Formula  System  Theory  Remark  Result
vacant O site near the boundary between non-crystalline SiO2 and non-crystalline InGaZnO4  z = 1.2 Å into a-InGaZnO4 (z = 0 at interface 2), bonding neighbors: 3 In  HISS  one site in one model; the glass itself may hold the carrier; includes a wider rearrangement of the stack; not converged with the cell's size; a lower structure may be missing; the same calculation in HSE06 missed its lab check  thermodynamic charge-state transition energy (+2/0) measured from the valence band top of amorphous InGaZnO4 2.69 eV
oxygen interstitial close to the amorphous Al2O3/amorphous InGaZnO4 interface  amorphous InGaZnO4 layer, 2.3 Å away from interface 1, bonded to 2 oxygen when the charge is +2, and to 2 gallium and 1 zinc when it is -2  HSE  one site in one model; a metastable level; the glass itself may hold the carrier; the defect moves or rebonds away from this site; this method missed its lab check  thermodynamic charge-state transition energy (+1/0) measured from the valence band top of amorphous InGaZnO4 0.77 eV; conduction band minimum of amorphous InGaZnO4 minus the (+1/0) charge transition level 1.85 eV; thermodynamic charge-state transition energy (+1/0) measured from the valence band top of amorphous Al2O3 0.36 eV; conduction band minimum of amorphous Al2O3 minus the (+1/0) charge transition level 5.08 eV